Crystal & Symmetry & Theory & Result \\
\hline
calcium superoxide (Ca(O2)2) & I4/mmm & r²SCAN & density 2.68 g/cm³; E_compound − E_competing phases 138 meV atom⁻¹; cohesive energy per atom 3.84 eV per atom; electronic density of states at the Fermi level N(EF) 0.22 per eV per atom \\
BaLa4NiS4 & Cmcm & r²SCAN & density 5.49 g/cm³; cohesive energy per atom 5.36 eV per atom; electronic density of states at the Fermi level N(EF) 0.574 per eV per atom \\
La7Pd3 & P63mc & r²SCAN & density 6.96 g/cm³; E_compound − E_competing phases -16 meV atom⁻¹; cohesive energy per atom 4.52 eV per atom; electronic density of states at the Fermi level N(EF) 1.04 per eV per atom \\
K2Nb6P3S6 & Pmc21 & r²SCAN & density 4.59 g/cm³; E_compound − E_competing phases -3 meV atom⁻¹; cohesive energy per atom 5.34 eV per atom; electronic density of states at the Fermi level N(EF) 0.17 per eV per atom \\
Ge2Sb2TiW & P4mm & r²SCAN & density 9.36 g/cm³; cohesive energy per atom 4.37 eV per atom; electronic density of states at the Fermi level N(EF) 0.255 per eV per atom \\
Be2Li2Pd3 & I4/mmm & r²SCAN & density 6.58 g/cm³; E_compound − E_competing phases 10 meV atom⁻¹; cohesive energy per atom 3.78 eV per atom; electronic density of states at the Fermi level N(EF) 0.18 per eV per atom \\
Ca7MoO7 & P4/nmm & r²SCAN & density 3.87 g/cm³; E_compound − E_competing phases 70 meV atom⁻¹; cohesive energy per atom 5.61 eV per atom \\
Na2C12(BH4) & P3m1 & r2SCAN+rVV10 & density 1.97 g/cm³; E_compound − E_competing phases 13 meV atom⁻¹; cohesive energy per atom 5.93 eV per atom; electronic density of states at the Fermi level N(EF) 0.11 per eV per atom \\
Cr15N64Zn47Zr2 & Cm & r²SCAN & density 5.60 g/cm³; E_compound − E_competing phases 16 meV atom⁻¹ \\
In3GaO6 & R3 & r²SCAN & density 7.13 g/cm³; E_compound − E_competing phases 43 meV atom⁻¹; cohesive energy per atom 4.58 eV per atom \\
Hf5N10Y4 & R-3m & GGA-PBEsol & density 9.13 g/cm³; E_compound − E_competing phases 100 meV atom⁻¹; electronic density of states at the Fermi level N(EF) 0.13 per eV per atom \\
Al2P4Sr3 & C2/c & r²SCAN & density 3.27 g/cm³; cohesive energy per atom 4.10 eV per atom \\
Cr2Ni8O11 & P-3 & r2SCAN+U & density 6.35 g/cm³; E_compound − E_competing phases 21 meV atom⁻¹ \\
sodium pentafluoroorthotellurate (NaTeOF5) & P-1 & r2SCAN+rVV10 & density 3.87 g/cm³; E_compound − E_competing phases 16 meV atom⁻¹; cohesive energy per atom 3.59 eV per atom \\
BInMgO4 & Pnma & r²SCAN & density 4.76 g/cm³; cohesive energy per atom 5.58 eV per atom \\
LiP3H2 & Pna21 & r²SCAN & density 1.68 g/cm³; cohesive energy per atom 2.97 eV per atom \\
CaO4Ti2 & Cmcm & r²SCAN & density 4.44 g/cm³; E_compound − E_competing phases 32 meV atom⁻¹; cohesive energy per atom 6.49 eV per atom; electronic density of states at the Fermi level N(EF) 0.39 per eV per atom \\
Cs15LiPd8I16Cl32 & Cm & HSEsol & density 4.25 g/cm³; E_compound − E_competing phases 16 meV atom⁻¹ \\
BeF30Sr6Th6 & R-3 & r2SCAN+rVV10 & density 6.55 g/cm³; E_compound − E_competing phases 37 meV atom⁻¹; cohesive energy per atom 5.98 eV per atom \\
La2O4Pb & Fd-3m & r²SCAN & density 6.60 g/cm³; E_compound − E_competing phases 160 meV atom⁻¹; cohesive energy per atom 5.98 eV per atom \\
C2Cl3SZr4 & P-3m1 & r²SCAN & density 4.62 g/cm³; E_compound − E_competing phases 35 meV atom⁻¹; cohesive energy per atom 6.16 eV per atom; electronic density of states at the Fermi level N(EF) 0.26 per eV per atom \\
Ba24Zr2TaMoO32 & P4/mmm & r²SCAN & density 5.71 g/cm³; E_compound − E_competing phases 73 meV atom⁻¹; cohesive energy per atom 5.62 eV per atom \\
Pt5ScSi & P4/mmm & GGA-PBEsol & density 16.15 g/cm³; E_compound − E_competing phases -20 meV atom⁻¹; electronic density of states at the Fermi level N(EF) 0.37 per eV per atom \\
La4O4S2Se & Amm2 & r2SCAN+rVV10 & density 5.68 g/cm³; E_compound − E_competing phases 4 meV atom⁻¹; cohesive energy per atom 6.56 eV per atom \\